r²SCAN+rVV10 run on RbYO2(10-11) surface in R-3m, rhombohedral finished: surface energy = 0.98 J/m2
r2SCAN meta-GGA run on cubic CdMn7O12(310) surface finished: surface energy = 1.16 J/m2
r2SCAN meta-GGA run on Ir3Ge4 in Pnma, (011) surface finished: surface energy = 1.20 J/m2
r2SCAN meta-GGA run on α-Ta3P(001) surface finished: surface energy = 2.69 J/m2